Computed values

When ordered Na₀.₆₂₅Li₀.₃₇₅F (I4/mmm) is calculated with SevenNet-0+D3(BJ) (machine-learned potential) (remark: doubtful: the cell and its end members may not have kept one structure), the energy of mixing from LiF and NaF in the Fm-3m structure is 48.73 meV/atom.